Calculated properties

MACE-MPA-0 (machine-learned potential) predicts that CdZnGeSe4 (I-4, #82) (biaxial ε∥ = -1.5%, (001) plane) has a V/N of 26.4 Å3/atom.